First-principles data

Formula & Space group & Case & Method & Remark & Result \\
\hline
ZrNbS2Te2 & P2/m & free-standing 2D crystal, 2-layer & rev-vdW-DF2 & doubtful: the k-mesh, or the interpolation on it, may be too coarse & density of states within about 0.2 eV of the Fermi level 0.574 states/eV per atom \\
intermetallic CoAgCu & P3m1 & - & r²SCAN & not the ground state & density of states within about 0.2 eV of the Fermi level 0.590 states/eV per atom; mean Fermi velocity 4.943 10⁵ m/s; spin polarisation near the Fermi level -55.14 %; largest spin moment on one atom 2.001 μB \\
intermetallic RhCuAl4 & I422 & (100) surface, thickness t = 6.0 Å & PBEsol & - & density of states within about 0.2 eV of the Fermi level 0.634 states/eV per atom \\
tungsten molybdenum nitride (WMoN2) & Pmm2 & (110) surface, thickness t = 7.0 Å & LDA & - & density of states within about 0.2 eV of the Fermi level 0.602 states/eV per atom \\
HfSeTe & P3m1 & free-standing 2D crystal, 2-layer & LDA & - & density of states within about 0.2 eV of the Fermi level 0.230 states/eV per atom \\
Sb2STe2 & C2/m & - & r²SCAN+D3(BJ) & doubtful & density of states within about 0.2 eV of the Fermi level 0.038 states/eV per atom \\
titanium monosilicide & - & film, in (100) orientation,, around 10 angstroms thick, outermost silicon swapped out for vanadium & PBE & - & density of states within about 0.2 eV of the Fermi level 0.960 states/eV per atom \\
IrRhZnGe & F-43m & - & AM05 & - & density of states within about 0.2 eV of the Fermi level 0.457 states/eV per atom; mean Fermi velocity 3.755 10⁵ m/s \\
rock salt tantalum(IV) carbide & Fm-3m & (001) surface, thickness t = 6.7 Å & WC & - & density of states within about 0.2 eV of the Fermi level 0.327 states/eV per atom \\
elemental iron & - & film, in (0001) orientation,, around 10 angstroms thick, outermost iron swapped out for ruthenium & LDA & - & density of states within about 0.2 eV of the Fermi level 1.174 states/eV per atom; spin polarisation near the Fermi level -2.04 %; largest spin moment on one atom 0.439 μB \\
trinickel disulphide & - & film, in (10-11) orientation,, around 12 angstroms thick, outermost nickel swapped out for aluminum & AM05 & - & density of states within about 0.2 eV of the Fermi level 0.518 states/eV per atom \\
lanthanum tritelluride & Cmcm & free-standing 2D crystal, 2-layer & vdW-DF-C09 & doubtful & density of states within about 0.2 eV of the Fermi level 0.277 states/eV per atom \\